Calculations on an adlayer of atomic H on Si-terminated Mo5Si3(110) (1.01 nm² cell) with harmonic free energies on RPBE//rev-vdW-DF2 (remark: not checked against measurements; rough, and ignores reactions) yield an equilibrium coverage (200 °C, under 10 Pa of H2) of 0.0 per nm², an equilibrium coverage (300 °C, under 10 Pa of H2) of 0.0 per nm² and an equilibrium coverage (400 °C, under 10 Pa of H2) of 0.0 per nm².
With harmonic free energies on optB88-vdW//rev-vdW-DF2, we obtain for an adlayer of atomic H on Co/Si-terminated CoSi2(110) (1.21 nm² cell) (remark: not checked against measurements; rough, and ignores reactions) an equilibrium coverage (200 °C, under 10 Pa of H2) of 0.0 per nm², an equilibrium coverage (300 °C, under 10 Pa of H2) of 0.0 per nm² and an equilibrium coverage (400 °C, under 10 Pa of H2) of 0.0 per nm².
With harmonic free energies on RPBE//rev-vdW-DF2, we obtain for an adlayer of CO on Si/Ti-terminated C54-TiSi2(131) (axes a < b < c) (1.11 nm² cell) (remark: not checked against measurements; rough, and ignores reactions) an equilibrium coverage (200 °C, under 10 Pa of CO) of 0.9 per nm², an equilibrium coverage (300 °C, under 10 Pa of CO) of 0.0 per nm² and an equilibrium coverage (400 °C, under 10 Pa of CO) of 0.0 per nm².
With harmonic free energies on r²SCAN+rVV10//rev-vdW-DF2, we obtain for an adlayer of NO on Ni/Si-terminated NiSi(010) (axes b < a < c) (1.16 nm² cell) (remark: not checked against measurements; rough, and ignores reactions; a lower bound, as no denser layer was counted) an equilibrium coverage (200 °C, under 10 Pa of NO) of 8.7 per nm².